Calculated properties

We ran GGA-PBEsol on the band of the O-C stretch of CH3 bonded to O (the 3rd highest in wavenumber of 3 such; one mode per cell) at the reacting site before the step O-Hf(OMe)3* + H2S → O-Hf(OMe)2(SH)* + MeOH (earlier: Hf(OMe)4 monomer binds at O-H and loses OMe as MeOH) on α-cristobalite SiO2(101) with 4.9 single silanols per nm² (1.6 nm² cell) (remark: not checked against measurements) and found that its I<sub>IR</sub> per cell (E ⊥ surface) is 7.2 km/mol.

When the band of the skeletal bend at CH bonded to two C and Ru (the 3rd highest in wavenumber of 3 such; 3 modes per cell) at the reacting site after the step RuCp2 → Ru(C5H5)* + C5H5* on Ru(0001) (clean) (1.0 nm² cell) is calculated with rev-vdW-DF2 (remark: not checked against measurements; the product may have lower forms), the I<sub>IR</sub> per cell (E ⊥ surface) is 0.1 km/mol.

We ran GGA-PBEsol on the band of the rock of NH2 bonded to Si (4 modes per cell) at the reacting site before the step Ru(chd)(CO)3 → Ru(chd)(CO)2* + CO (chd = 1,3-cyclohexadiene) on β-Si<sub>3</sub>N<sub>4</sub>(0001) with NH<sub>2</sub> and NH coverages of 6.0 and 6.0 nm⁻² (1.5 nm² cell) (remark: not checked against measurements; less sure, as it couples to atoms that were held; rough, from few k-points) and found that its IR intensity per cell summed over both in-plane directions is 660 km/mol.

We ran r2SCAN+rVV10 on the band of the antisymmetric deformation of CH3 bonded to C (mixed with the antisymmetric deformation of CH3 bonded to N; scissor of CH2 bonded to C and N; 8 modes per cell) at the reacting site after the step Hf(NEtMe)4 → Hf(NEtMe)3* + NEtMe* on p(2×2) buckled-dimer reconstruction of clean Si(100) (1.2 nm² cell) (remark: not checked against measurements; the product may have lower forms) and found that its I<sub>IR</sub> per cell (E ⊥ surface) is 1.4 km/mol.

When the band of the rock of CH3 bonded to C (the highest in wavenumber of 4 such; one mode per cell) at the reacting site before the step O-AlMe(OiPr)* + H2O → O-Al(OH)(OiPr)* + CH4 (earlier: AlMe2(OiPr) monomer binds at O-H and loses Me as CH4) on a-InGaZnO<sub>4</sub> with 6.9 surface OH sites per nm² (1.2 nm² cell) is calculated with GGA-PBEsol (remark: not checked against measurements; one small patch, and a learned potential made the glass), the I<sub>IR</sub> per cell (E ⊥ surface) is 4.2 km/mol.

We ran rev-vdW-DF2 on the band of the up-and-down vibration of H bonded to three Mo (mixed with the in-plane vibration of H bonded to three Mo; one mode per cell) at the reacting site after the step NMe2* → MeN=CH2* + H* (earlier: NMe2 is adsorbed alone) on bare Mo(110) (1.1 nm² cell) (remark: not checked against measurements; the product may have lower forms) and found that its I<sub>IR</sub> per cell (E ⊥ surface) is 0.7 km/mol.